DFT results

HfY2MgO6 (R3), neutral Y antisite on the Hf site, supercell of 40 atoms by DFT (r2SCAN) => calculated largest spacing between adjacent energy levels near the Fermi level 5.313 eV, calculated gap between the highest occupied and lowest unoccupied levels 0.000 eV